DFT results

When Nb_{i}^{0} in NbTaY2O8 (space group #5) (24-atom host supercell, chemical potentials taken from the elemental phases) is calculated with DFT-PBE (remark: doubtful: it includes the strain energy of another functional's geometry), the E_f is 4.19 eV.
When the (110) surface of Co2Pd (space group I4/mmm) (5.5 Å film) is calculated with DFT-PBEsol, the net spin moment is 1.34 Bohr magnetons per atom.
When a free-standing 2D crystal of CuSe (space group #59) (2-layer stack) is calculated with DFT (LDA), the electronic density of states near the Fermi level (within about 0.2 eV) is 0.411 states/eV per atom.
We ran MACE-MPA-0 (machine-learned potential) on Ag3Zn (0001) (space group #194) (film thickness 9.3 Å) and found that its γ_surf is 0.72 J/m2.
We ran rev-vdW-DF2 on a free-standing 2D crystal of WSSe (space group #164) (4-layer stack) and found that its E_vac − E_VBM is 4.75 eV.
We ran DFT-PBE on TaLuO4 (001) (space group #13) (film thickness 5.2 Å) and found that its theoretical band gap is 3.20 eV.
We ran DFT-PBEsol on InNaSeTe (space group #12) and found that its volume per atom is 27.6 Å3/atom.
When V_{W}^{0} in ordered W0.5Mo0.5Se2 (space group #187) (periodic cell with 24 atoms) is calculated with DFT (LDA), the highest spin moment of any atom is 0.002 Bohr magnetons.
When CdMg5 (010) (space group #12) (film thickness 9.5 Å) is calculated with DFT-PBE, the mean distance to the closest neighbouring atom is 3.075 angstrom, the slab thickness d between the centres of the outermost atoms is 7.803 angstrom and the shortest interatomic distance d_min is 3.062 angstrom.
We ran DFT (LDA) on GaAuTe2 (11-20) (space group #156) (film thickness 6.6 Å) and found that its E_vac − E_VBM is 5.29 eV.
We ran PBE+D3(BJ) on a neutral Al vacancy (site 2 of 3) in GaAl5As6 (space group Pmm2) (24-atom cell, from the pure elements) (remark: doubtful: it includes the strain energy of another functional's geometry) and found that its E_f is 3.82 eV.
When rutile IrO2 (100) (film thickness 4.5 Å) is calculated with SevenNet-0 (machine-learned potential), the γ_surf is 1.04 J/m2.
When zinc blende NbN (110) (space group #216) (film thickness 10.1 Å) is calculated with DFT-PBE, the work function is 4.22 eV. Experimentally, NbN (phase not stated) has a work function of 3.92 eV.
We ran DFT-PBEsol on a free-standing 2D crystal of MoNbS4 (space group #8) (3-layer stack) and found that its work function is 6.13 eV.
We ran DFT (LDA) on a (110)-cut slab of AlCu (≈10 Å thick, Al → Bi substitution at the outermost Al sites) and found that its electronic density of states near the Fermi level (within about 0.2 eV) is 0.449 states/eV per atom.
We ran DFT-PBEsol on a free-standing 2D crystal of Mo2NbTaS8 (remark: doubtful: it includes the strain energy of another functional's geometry) and found that its E_form is -1.03 eV/atom.